Task: estimate the HSE06 on r2SCAN geometries result for an O atom (bonded to 1 In, 1 Ga and 1 Zn; to 1 In, 1 Ga and 2 Zn without the defect; 2.72 Å from the defect) at an O vacancy (charge 0; the missing O was bonded to 1 In, 1 Ga and 1 Zn; nearest metals In at 1.4 Å, Ga at 1.6 Å, Zn at 2.3 Å, Zn at 2.8 Å and Zn at 3.0 Å) in amorphous InGaZnO4 (remark: such values missed their lab check; a learned potential made the glass).
Answer: ¹⁷O quadrupole coupling constant (C_Q) 1.98 MHz

Task: estimate the HSE06 on r2SCAN geometries result for an O atom (bonded to 1 In and 2 Ga; 3.16 Å from the defect) at interstitial H (charge -1; as H on metal; nearest metals In at 1.9 Å, In at 2.0 Å, Ga at 2.6 Å, In at 2.9 Å and Ga at 3.4 Å) in amorphous In-Ga oxide (In:Ga = 1:1) (remark: such values missed their lab check; a learned potential made the glass; usually not the lowest form at this charge; includes a lasting rearrangement of the glass).
Answer: ¹⁷O quadrupole coupling constant (C_Q) 5.44 MHz

Task: estimate the LAK on r2SCAN geometries result for an O atom (bonded to 4 In; 2.77 Å from the defect) at interstitial H (charge -1; as H on metal; nearest metals In at 1.8 Å, In at 2.1 Å, In at 2.8 Å, In at 2.8 Å and In at 2.8 Å) in amorphous In-Ga-Zn oxide (In:Ga:Zn = 10:1:1) (remark: such values missed their lab check; a learned potential made the glass; usually not the lowest form at this charge).
Answer: ¹⁷O quadrupole coupling constant (C_Q) -1.36 MHz

Task: estimate the DFT-r2SCAN result for an O atom (bonded to 3 In and 1 Ga at 1.86 to 2.44 Å) in amorphous 2:1:1 indium-gallium-zinc oxide (undefected host, quenched structure no. 3) (remark: such values missed their lab check; a learned potential made the glass).
Answer: ¹⁷O quadrupole coupling constant (C_Q) -2.16 MHz and η$_Q$ 0.79

Task: estimate the DFT-r2SCAN result for an O atom (bonded to 1 Ga and 3 Zn; 2.65 Å from the defect) at an O vacancy holding one H (charge +1; as H on metal; the missing O was bonded to 2 Ga and 1 Zn; nearest metals Ga at 1.7 Å, Zn at 2.9 Å, Ga at 3.0 Å, Zn at 3.4 Å and Zn at 3.4 Å) in amorphous Ga-Zn-O with Ga:Zn = 1:2 (remark: such values missed their lab check; a learned potential made the glass).
Answer: ¹⁷O quadrupole coupling constant (C_Q) 2.33 MHz and η$_Q$ 0.88

Q: What does DFT-r2SCAN give for an O atom (bonded to 3 In and 1 Zn at 1.98 to 2.17 Å) in amorphous In-Zn-O with In:Zn = 1:1 (undefected host, quenched structure no. 3) (remark: such values missed their lab check; a learned potential made the glass)?
A: The ¹⁷O quadrupole coupling constant (C_Q) is 1.96 MHz and the η$_Q$ is 0.53.

Task: estimate the LAK on r2SCAN geometries result for an O atom (neighbours Ga at 1.89 Å (which has 4 O), Ga at 1.94 Å (4 O), Zn at 2.05 Å (5 O), Ga at 2.26 Å (5 O); 3.7 Å from the defect) at an O vacancy holding one H (charge +1; as H on metal; the missing O was bonded to 2 Ga and 2 Zn; nearest metals Zn at 1.6 Å, Zn at 1.9 Å, Ga at 3.1 Å, Zn at 3.1 Å and Ga at 3.2 Å) in amorphous Ga-Zn-O with Ga:Zn = 1:1 (remark: such values missed their lab check; a learned potential made the glass; includes a lasting rearrangement of the glass).
Answer: ¹⁷O quadrupole coupling constant (C_Q) -3.70 MHz and η$_Q$ 0.32

Q: What does r2SCAN with semicore states give for an O atom (bonded to 3 In at 2.06 to 2.15 Å) in glassy In$_2$O$_3$ (undefected host, quenched structure no. 1) (remark: such values missed their lab check; a learned potential made the glass)?
A: The ¹⁷O quadrupole coupling constant (C_Q) is 5.19 MHz.

Q: What does r2SCAN with semicore states give for an O atom (bonded to 4 In at 2.16 to 2.34 Å) in amorphous In-Zn-O with In:Zn = 5:1 (undefected host, quenched structure no. 1) (remark: such values missed their lab check; a learned potential made the glass)?
A: The ¹⁷O quadrupole coupling constant (C_Q) is 1.02 MHz.

Q: What does DFT-r2SCAN give for an O atom (bonded to 4 In; 3.60 Å from the defect) at an O vacancy (charge +2; the missing O was bonded to 3 In; nearest metals In at 2.3 Å, In at 2.6 Å, In at 2.6 Å, Zn at 2.9 Å and In at 2.9 Å) in amorphous 5:1:3 indium-gallium-zinc oxide (remark: such values missed their lab check; a learned potential made the glass)?
A: The ¹⁷O quadrupole coupling constant (C_Q) is 3.57 MHz and the η$_Q$ is 0.68.

Task: estimate the DFT-r2SCAN result for an O atom (bonded to 2 In and 1 Zn; 2.55 Å from the defect) at an O vacancy (charge +2; the missing O was bonded to 1 In, 1 Ga and 1 Zn; nearest metals In at 2.2 Å, Ga at 2.5 Å, Zn at 2.7 Å, Zn at 3.0 Å and Ga at 3.8 Å) in amorphous In-Ga-Zn oxide (In:Ga:Zn = 1:3:2) (remark: such values missed their lab check; a learned potential made the glass; includes a lasting rearrangement of the glass).
Answer: ¹⁷O quadrupole coupling constant (C_Q) 6.03 MHz and η$_Q$ 0.18

Task: estimate the r2SCAN with semicore states result for an O atom (bonded to 3 In and 1 Ga at 1.93 to 2.35 Å) (the lower in coupling of 2 such) in amorphous In-Ga-Zn oxide (In:Ga:Zn = 3:1:1) (defect-free, quenched sample 2) (remark: such values missed their lab check; a learned potential made the glass).
Answer: ¹⁷O quadrupole coupling constant (C_Q) -3.18 MHz